DFT (PBE) run on tetragonal KAlF₄ [I-4m2, #119], (100)-oriented surface, 11.0 Å thick finished: surface energy = 0.2 J/m²
DFT (PBE) run on tetragonal HfZrCN [P4/mmm, #123], (110)-oriented surface, 6.9 Å thick finished: mean distance to the nearest neighbour = 2.249 Å, distance between the film's outermost nuclei = 4.788 Å, shortest distance between two atoms = 2.176 Å
DFT (PBE) run on orthorhombic Pt₂GeSi [Pmc2₁, #26], (010)-oriented surface, 12.1 Å thick finished: work function = 4.6 eV
HSE06+D3(BJ)-ATM run on BSb [F-43m] finished: computed widest gap near the Fermi level = 1.225 eV, computed gap between filled and empty levels = 1.225 eV
PET-OMat-S (machine-learned potential) run on orthorhombic SiGe [Pmma, #51] finished: volume = 22 Å³ per atom
DFT (PBE) run on moissanite-6H (SiC), substitutional In on the Si site (site 3 of 3), 1 out of 24 finished: computed widest gap near the Fermi level = 1.547 eV, computed gap between filled and empty levels = 0.000 eV; vs observed: undoped SiC (α (mainly 6H), P63mc): band gap 2.86 eV (298 K)
DFT (PBEsol) run on monoclinic InAlPAs [Cc, #9], (010)-oriented surface, 12.2 Å thick finished: mean distance to the nearest neighbour = 2.425 Å, distance between the film's outermost nuclei = 10.95 Å, shortest distance between two atoms = 2.332 Å
DFT (PBE) run on WC-type NbN, neutral vacancy on the N sublattice, 36 atoms/cell finished: density of states within about 0.4 eV of the Fermi level = 0.235 states/eV per atom